Calculated properties

Zr2W4Al3C3 (C2/c) was studied in r2SCAN meta-GGA, where its resistivity–mean free path product along the worst axis equals 37.6 ×10⁻¹⁶ Ω m².
B2Fe5Ge (#140) was studied in r2SCAN meta-GGA, where its resistivity–mean free path product along the worst axis equals 15.9 ×10⁻¹⁶ Ω m² and its transport spin polarisation equals 41 %.
Within r2SCAN meta-GGA, Ni4P4U3 (#71) is found to have a resistivity–mean free path product along the worst axis of 32.4 ×10⁻¹⁶ Ω m².
NiRuSi (#62) was studied in r2SCAN meta-GGA, where its resistivity–mean free path product along the worst axis equals 19.3 ×10⁻¹⁶ Ω m².
Within r2SCAN meta-GGA, InNb6S8 (#147) is found to have a resistivity–mean free path product along the worst axis of 673 ×10⁻¹⁶ Ω m².
Within r2SCAN meta-GGA, Ag2STe (#5) is found to have a resistivity–mean free path product along the worst axis of 49.4 ×10⁻¹⁶ Ω m².
Within r2SCAN meta-GGA, Mg3ScZn8 (#160) is found to have a resistivity–mean free path product along the worst axis of 18.4 ×10⁻¹⁶ Ω m².
Al7Cu2Sr3 (#166) was studied in r2SCAN meta-GGA, where its resistivity–mean free path product along the worst axis equals 20.0 ×10⁻¹⁶ Ω m².
Within r2SCAN meta-GGA, Al2InPdPt2Zr3 (#38) is found to have a resistivity–mean free path product along the worst axis of 295 ×10⁻¹⁶ Ω m².
Within r2SCAN meta-GGA, Co2Ga2HfIr2Ti (#115) is found to have a resistivity–mean free path product along the worst axis of 21.6 ×10⁻¹⁶ Ω m².
Within r2SCAN meta-GGA, Ga2In5Sn4 (#12) is found to have a resistivity–mean free path product along the worst axis of 13.6 ×10⁻¹⁶ Ω m².
Ir2Ni2P3Y2 (#119) was studied in r2SCAN meta-GGA, where its resistivity–mean free path product along the worst axis equals 51.3 ×10⁻¹⁶ Ω m².
Within r2SCAN meta-GGA, In4Mg3Sn (#12) is found to have a resistivity–mean free path product along the worst axis of 13.1 ×10⁻¹⁶ Ω m².
La6AuIn5 (Immm) was studied in r2SCAN meta-GGA, where its resistivity–mean free path product along the worst axis equals 31.7 ×10⁻¹⁶ Ω m² and its transport spin polarisation equals -15 %.
Within r2SCAN meta-GGA, B4O12SrY3 (#155) is found to have a resistivity–mean free path product along the worst axis of 95.4 ×10⁻¹⁶ Ω m² and a transport spin polarisation of -100 %.
Within r2SCAN meta-GGA, Fe4Ni15Zn (#123) is found to have a resistivity–mean free path product along the worst axis of 11.9 ×10⁻¹⁶ Ω m² and a transport spin polarisation of 73 %.